Simulation summary

crystal; system; theory; remark; 0/-1 CTL relative to the GaN VBM [eV]; -1/-2 CTL relative to the GaN VBM [eV]; -2/-3 CTL relative to the GaN VBM [eV]
near-interface Ga vacancy, Al₂O₃ on (0001) GaN; 3.4 Å into the GaN from interface 1, the Ga face, (0001), of GaN against Al2O3; HSE06; "one site in one model; a metastable level; this method missed its lab check"; 1.56; 1.82; 1.60